DFT results

CaHfSb₂ (space group R-3m, No. 166); hybrid DFT (HSE06) (remark: doubtful: it includes the strain energy of another functional's geometry); formation energy per atom: -0.9 eV per atom
Li₂TaNbFe₂Sn₂ (space group Pmn2₁, No. 31), 2 + 2 superlattice; DFT (r2SCAN); formation energy per atom: -0.1 eV per atom
germanium diselenide (GeSe₂) (space group I-42d, No. 122); r2SCAN+D3(BJ) (remark: doubtful: it includes the strain energy of another functional's geometry); formation energy per atom: -0.3 eV per atom; vs experiment: GeSe2 (phase not stated): formation enthalpy -93.2 kJ/mol (single crystal, 298.15 K, mean of two discrepant calorimetric methods, uncertainty 12 kJ/mol, fluorine combustion)
CuHg₂BSe₂S₂ (space group C2, No. 5), 1 + 1 superlattice; PBEsol+D3(BJ); formation energy per atom: -0.2 eV per atom